Computed values

formula; space group; case; method; remark; result
diamond cubic Si; Fd-3m; Fe on Si's site, net spin 4 μB at charge 0 and 5 μB at charge -1; DFT-HSE06; "the spin is unsure; such energies were too low in their lab check"; "vertical PL energy, conduction band electron captured by the defect at q = 0 0.66 eV; vertical excitation energy from the defect level to the CBM, initial charge state -1 0.82 eV; vertical emission energy for radiative capture of a hole by the defect in charge state -1 0.32 eV; vertical valence-band-to-defect transition energy, initial charge 0 0.48 eV"
monoclinic hafnium oxide; -; F_O, O site with Hf coordination number 3 and average bond distance 2.08 Å, supercell moment 0 μB for charge +1, 1 μB for charge 0; DD-r²SCAN; "the host also self-traps holes; such values missed their lab check"; vertical emission energy for radiative capture of a hole by the defect in charge state 0 4.93 eV
wurtzite gallium nitride; P63mc; Zn_Ga, total magnetic moment 1 μB for q = 0 and 0 μB for q = -1; HISS; such values missed their lab check; "vertical PL energy, conduction band electron captured by the defect at q = 0 2.46 eV; vertical valence-band-to-defect transition energy, initial charge 0 1.60 eV"
monoclinic zirconia; -; Te_O, O site with Zr coordination number 4 and average bond distance 2.21 Å, supercell moment 0 μB for charge +6, 1 μB for charge +5; HISS; "it has rearranged away from the named sites; one charge is never the lowest (negative U); an unsure charge correction; the host also self-traps holes; such values missed their lab check"; "vertical emission energy for radiative capture of a hole by the defect in charge state +5 0.22 eV; vertical valence-band-to-defect transition energy, initial charge +6 4.57 eV"
alpha-quartz SiO2; P3221; Mg on Si's site, net spin 0 μB at charge 0 and 1 μB at charge -1; DD-r²SCAN; "it has rearranged away from the named sites; a lower electronic state was found; such values missed their lab check"; "vertical PL energy, conduction band electron captured by the defect at q = 0 0.74 eV; vertical valence-band-to-defect transition energy, initial charge 0 9.85 eV"
β-silicon nitride; P63/m; Si_i, spin-polarized, total moment 1 μB at charge state +3 and 0 μB at charge state +2, not the lowest-energy structure but a metastable one at charge state +2; DD-r²SCAN; such values missed their lab check; "vertical PL energy, conduction band electron captured by the defect at q = +3 4.74 eV; vertical valence-band-to-defect transition energy, initial charge +3 2.21 eV"
diamond-cubic germanium; -; Cu_Ge, total magnetic moment 1 μB for q = -2 and 0 μB for q = -3; HISS; such values missed their lab check; "vertical PL energy, conduction band electron captured by the defect at q = -2 0.22 eV; vertical excitation energy from the defect level to the CBM, initial charge state -3 0.43 eV; vertical emission energy for radiative capture of a hole by the defect in charge state -3 0.63 eV; vertical valence-band-to-defect transition energy, initial charge -2 0.85 eV"
zincblende gallium phosphide; -; O_P, total magnetic moment 0 μB for q = +1 and 1 μB for q = 0; DD-r²SCAN; "this level is far from its measurements; such values missed their lab check"; "vertical PL energy, conduction band electron captured by the defect at q = +1 0.67 eV; vertical excitation energy from the defect level to the CBM, initial charge state 0 1.46 eV; vertical emission energy for radiative capture of a hole by the defect in charge state 0 0.90 eV; vertical valence-band-to-defect transition energy, initial charge +1 1.68 eV"
cubic indium oxide; -; v_In, indium site having 6 oxygen neighbours, mean distance 2.19 Å, excess of spin-up over spin-down worth 0 μB at charge -1 and 1 μB at charge -2, charge -1 relaxed to a metastable form; DFT-r2SCAN; "one charge is never the lowest (negative U); a lower electronic state was found; less sure for a partly filled level; such energies were too low in their lab check"; "vertical PL energy, conduction band electron captured by the defect at q = -1 0.91 eV; vertical excitation energy from the defect level to the CBM, initial charge state -2 1.56 eV"
4H-silicon carbide; -; v_Si-v_Si associate, on two quasi-cubic Si lattice sites, total spin moment 2 μB in the 0 charge state and 3 μB in the -1 charge state; HISS; "the same atoms are lower as another defect; the spin is unsure; may be a broken-symmetry spin state; such values missed their lab check"; "vertical PL energy, conduction band electron captured by the defect at q = 0 1.06 eV; vertical excitation energy from the defect level to the CBM, initial charge state -1 2.09 eV; vertical emission energy for radiative capture of a hole by the defect in charge state -1 1.59 eV; vertical valence-band-to-defect transition energy, initial charge 0 2.62 eV"
hexagonal lanthanum oxide; P-3m1; H_i, spin-polarized, total moment 1 μB at charge state 0 and 0 μB at charge state -1, not the lowest-energy structure but a metastable one at charge state 0; DFT-r2SCAN; "one charge is never the lowest (negative U); such energies were too low in their lab check"; vertical PL energy, conduction band electron captured by the defect at q = 0 1.90 eV
HZO; Pc; Pt_Hf, spin-polarized, total moment 0 μB at charge state -2 and 1 μB at charge state -3, not the lowest-energy structure but a metastable one at charge state -2; HISS; "it has rearranged away from the named sites; one charge is never the lowest (negative U); the host also self-traps holes; such values missed their lab check"; vertical emission energy for radiative capture of a hole by the defect in charge state -3 2.91 eV